Calculated properties

compound  symmetry  case  method  remark  result
monoclinic HfO2  P21/c  Co on Hf's site, charge 0, spin 5/2, about C1 symmetry, nucleus: Co with 6 O at 1.85 to 2.14 Å, part of the defect and with the most spin  HSE06  transition-metal guests' couplings missed their lab check; a lower, rearranged state exists; the orbital term is left out, and may be large  ⁵⁹Co principal A value of smallest magnitude -62.5 MHz; ⁵⁹Co principal hyperfine coupling constant (second largest in magnitude) -159 MHz; principal value of A(⁵⁹Co) with the largest absolute value -182 MHz; core-polarization contribution to the isotropic hyperfine coupling of ⁵⁹Co -167 MHz
thermal ALD of PtSi on Si-terminated PtSi(011) (axes b < a < c) from Pt(CH3)2(CO)2, then SiH3Cl  -  doses: 10 Pa for 2 s then 100 Pa for 10 s, with 5 s purges  a mean-field microkinetic model on RPBE//rev-vdW-DF2 (worse than guessing on published processes)  this model missed its lab check; growth from the precursor alone may be false; the model has no sink for the precursor's carbon, so any that stays limits growth; some by-products' volatility is assumed; saturation is unsure, as dense layers rebuild the surface; no growth of PtSi, with solid C favoured; that may be false, as this functional puts deposition too far uphill; not yet steady  net Pt deposition per ALD cycle at 300 °C 0.058 atoms/nm²; net Si deposition per ALD cycle at 300 °C 0.0066 atoms/nm²
CCCCC* dissociation into CCC* and C2* on Mo(110)  -  -  RPBE//rev-vdW-DF2  not checked against measurements  ΔE_r (each adsorbed species calculated separately) -0.88 eV
β-Si3N4  P63/m  Ca on Si's site, charge -2, no free-carrier scattering, 1e20 defects/cm³, averaged over directions  PBEsol (partly with r2SCAN force constants) + T-matrix and Boltzmann transport  the same calculation in r2SCAN missed its lab check on dopants that give free carriers; the defect's scattering is probably a little low; this method makes the pure crystal's conductivity far too high  lattice thermal conductivity κ_L at 300 K for a boundary mean free path of 20 nm 14.5 W/(m K); lattice thermal conductivity κ_L at 300 K for a boundary mean free path of 100 nm 23.4 W/(m K); lattice thermal conductivity κ_L at 300 K for a boundary mean free path of 1000 nm 32.9 W/(m K)
β-phase Ga2O3 (C2/m) at a doping level of 1.6×10²¹ cm⁻³ (W substituting for 4.17% of the Ga atoms)  -  periodic array of neutral dopants, site beside 6 O, at the undoped r2SCAN lattice, site symmetry m, no spin-orbit coupling  LAK on r2SCAN geometries  not checked against measurements; dopant states pin the Fermi level, so the carrier count is an estimate  mean energy of the minority-spin W d level in the conduction band (above the valence band edge) 6.55 eV; bottom of the minority-spin W d level in the conduction band (above the valence band edge) 6.16 eV; top of the minority-spin W d level in the conduction band (above the valence band edge) 7.01 eV; fractional occupation of the conduction-band W d level in the minority spin channel 0.0 %; share on W of the minority-spin W d level in the conduction band 53 %
Mn-decorated Σ9 (221)[1-10] symmetric tilt grain boundary in fcc Cu  -  substituting for Cu, 1.3 solute atoms per nm²  r2SCAN + Landauer transport  this method missed its lab check on pure metals' clean boundaries; the functionals differ widely on the added resistance; what a magnetic solute adds depends strongly on the functional; may not be converged  specific resistance, ↑ spin channel only 0.490 fΩ m²; specific resistance, ↓ spin channel only 0.566 fΩ m²
the gas-phase dissociative electron attachment e⁻ + TiHF2 → TiHF + F⁻  -  -  CCSD(T)//ωB97X-D3(BJ)  not checked against measurements  thermochemical onset at 0 K 3.20 eV
melt-quenched amorphous InGaZnO4 (quench rate 3 K/ps)  -  Zn atom (bonded to 4 O; 3.47 Å from the defect) at an O vacancy (charge +2; the missing O was bonded to 1 In, 1 Ga and 1 Zn; nearest metals Zn at 2.3 Å, Zn at 2.8 Å, Ga at 3.0 Å, Ga at 3.0 Å and In at 3.2 Å)  r2SCAN  not checked against measurements; a learned potential made the glass; without the cell's charged background, about 0.2 eV higher per unit of positive charge; with the core hole its sign may differ  initial-state Zn 1s core-level shift (CLS) from the mean Zn binding energy in the defect-free film 0.17 eV; ΔE_B(Zn 1s, initial state) with respect to the same site in the defect-free cell 0.01 eV
germanium (Ge)  -  substitutional Al (AlGe), charge -1, no free-carrier scattering, 1e20 defects/cm³  PBEsol (partly with r2SCAN force constants) + T-matrix and Boltzmann transport  the same calculation in r2SCAN missed its lab check on dopants that give free carriers; the host's gap nearly or wholly closes in this functional  average phonon-defect relaxation rate 1/τ at 0.5 THz, mass mismatch only 0.0054 ns⁻¹; average phonon-defect relaxation rate 1/τ at 1 THz, mass mismatch only 0.093 ns⁻¹; average phonon-defect relaxation rate 1/τ at 1.5 THz, mass mismatch only 0.66 ns⁻¹; average phonon-defect relaxation rate 1/τ at 2 THz, mass mismatch only 4.2 ns⁻¹; average phonon-defect relaxation rate 1/τ at 3 THz, mass mismatch only 19 ns⁻¹; average phonon-defect relaxation rate 1/τ at 4 THz, mass mismatch only 4.3 ns⁻¹
gas-phase ion-pair formation e⁻ + Co(MeCp) → Co⁺ + MeCp⁻ + e⁻  -  -  r2SCAN-D4//ωB97X-D3(BJ)  not checked against measurements  thermochemical onset at 0 K 9.19 eV
aluminum arsenide (AlAs)  -  Li substitutional on Al (LiAl), charge -2, no free-carrier scattering  HSE06 (partly with r2SCAN force constants) + T-matrix and Boltzmann transport  the same calculation in r2SCAN missed its lab check on dopants that give free carriers; the defect's scattering is probably a little low; the change in the bonds probably reaches beyond the atoms calculated  lattice thermal conductivity at 300 K for a defect concentration of 1 × 10¹⁷ cm⁻³ 99.8 W/(m K); 300 K lattice thermal conductivity at a defect density of 1E18 cm-3 97.2 W/(m K); κ_ph (T = 300 K, n_def = 1 × 10¹⁹ cm⁻³) 79.4 W/(m K); κ_latt(300 K) at a defect concentration of 1×10²⁰ cm⁻³ 38.9 W/(m K); phononic thermal conductivity at 300 K with 1 × 10²¹ defects per cubic centimetre 14.3 W/(m K)
the aqueous cleavage of the Si-B bond of SiH2(OH)-BH3⁻ (a cluster model of boron-doped silicon) by F⁻  -  3 further explicit waters, etchant at 1 mol/L, direct path with no adduct  ωB97M-V/SMD//B3LYP-D4  this method missed its lab check; continuum solvation is poor at so high a charge  largest free energy barrier at 25 °C measured from the reactants or any preceding minimum 158.0 kJ/mol; per-bond log10 TST rate (rate in s⁻¹) for 1 M etchant at T = 25 °C -14.9; log10 of the bimolecular Eyring rate constant per bond (L mol⁻¹ s⁻¹, 25 °C, dilute limit) -14.9